Simulation summary

We ran DFT-PBEsol on perovskite SrTiO3 with 1 Ge for Ti in 4 formula units (stress-free, space group P4/m, pseudocubic axes a ≤ b ≤ c, single domain at 0 K and fixed strain) (remark: the same calculation in r2SCAN+rVV10 missed its lab check; omits the quantum motion that keeps real SrTiO3 non-polar) and found that its avg. static dielectric constant κ is 215, its static dielectric constant along a is 257, its total (electronic + ionic) dielectric constant along b is 257 and its static dielectric tensor component εcc is 130. We ran r2SCAN+rVV10//rev-vdW-DF2 on CH4 adsorbed on Si-terminated CoSi2(111) (remark: the same calculation in rev-vdW-DF2 missed its lab check) and found that its energy of adsorption (negative = exothermic) is -0.12 eV.